Simulation summary

We ran HSE06-D3(BJ)//r²SCAN+rVV10 on the reaction O-InMe2* + H2O → O-InMe(OH)* + CH4 (co-reactant's ligand exchange; following O-H* + InMe3 → O-InMe2* + CH4; the grafted In is bonded to one O and one OH of the surface) on hydroxylated rutile SnO2(110) with terminal OH at 4.7 nm⁻² and bridging OH at 4.7 nm⁻² (lateral cell area of 1.29 nm²) (remark: not checked against measurements; sensitive to the slab's thickness) and found that its pre-reaction adsorption energy, negative when bound is -0.73 eV, its E(separated products) − E(separated reactants) is -0.91 eV, its reaction energy excluding product desorption (separated reactants to adsorbed products) is -1.09 eV and its energy required to desorb the gaseous product is 0.18 eV.